Computed values

GaPd9Zr2 (P4/mmm) by r²SCAN -> field gradient Vzz (Zr) 0.09 ×10²¹ V/m², field gradient's asymmetry (Zr) 0.00, quadrupole coupling size (Zr) 0.396 MHz, highest NQR line (Zr) 0.119 MHz, field gradient Vzz (Ga) -0.09 ×10²¹ V/m², field gradient's asymmetry (Ga) 0.00